We ran r2SCAN meta-GGA on trigonal Ir$_{4}$CaSr (P-3m1, #164) and found that its bulk modulus B is 173 GPa.

When RuPdAs6 (Pn-3) is calculated with r²SCAN+rVV10, the formation enthalpy is -0.33 eV atom⁻¹.